Simulation summary

compound	case	theory	remark	result
elementary step AlHCl* + * → AlH* + Cl* on NiAl(100) with Al termination	-	harmonic transition-state theory on rev-vdW-DF2	this method missed its lab check on barriers; an earlier saddle may be higher	log10 of the forward rate constant in s⁻¹ (200 °C) 9.5; log10 of the forward rate constant in s⁻¹ (300 °C) 9.9; log10 of the forward rate constant in s⁻¹ (400 °C) 10.2; log10 of the backward rate constant in s⁻¹ (300 °C, per site at unit coverages) 7.1
reaction Cu(hfac)(cod)* → Cu(hfac)* + cod* on Al/Cu-terminated θ-CuAl2(101)	cod: 1,5-cyclooctadiene, hfac: hexafluoroacetylacetonate	harmonic transition-state theory on rev-vdW-DF2	this method missed its lab check on barriers; it probably has a faster way to split	log10 of the forward rate constant in s⁻¹ (200 °C) 9.0; log10 of the forward rate constant in s⁻¹ (300 °C) 9.8; log10 of the forward rate constant in s⁻¹ (400 °C) 10.4; log10 of the backward rate constant in s⁻¹ (300 °C, per site at unit coverages) 5.4; log10 of the reaction probability per collision from the gas (300 °C) 0.0
reaction AlH3(N(CH3)3)* → AlH2(N(CH3)3)* + H* on Rh(111) precovered with 1.3 hfac per nm²	1.57 nm² cell, hfac: hexafluoroacetylacetonate	harmonic transition-state theory on optB88-vdW//rev-vdW-DF2	the same calculation in rev-vdW-DF2 missed its lab check on clean surfaces' barriers; it may split as it lands; may be too fast, as any rise to the separated fragments isn't counted	log10 of the forward rate constant in s⁻¹ (200 °C) 12.7; log10 of the forward rate constant in s⁻¹ (300 °C) 12.8; log10 of the forward rate constant in s⁻¹ (400 °C) 12.9
reaction Ir(EtCp)(chd)* → Ir(cyclo[C(CHCH3)CHCHCHCH])(chd)* + H* on Ir(111) precovered with 5.6 NH per nm²	1.61 nm² cell, chd: 1,3-cyclohexadiene	harmonic transition-state theory on optB88-vdW//rev-vdW-DF2	the same calculation in rev-vdW-DF2 missed its lab check on clean surfaces' barriers; the layer rearranges into a lower form than its reference; the barrier may be too high, as the path starts above the reactants' lowest state; counts from the reactant's rearranged layer; the top may be too high, as its layer is in a higher form than the reactant's; the search may have missed a lower arrangement of the layer; may be too fast, as any rise to the separated fragments isn't counted	log10 of the forward rate constant in s⁻¹ (200 °C) -2.6; log10 of the forward rate constant in s⁻¹ (300 °C) 0.0; log10 of the forward rate constant in s⁻¹ (400 °C) 1.9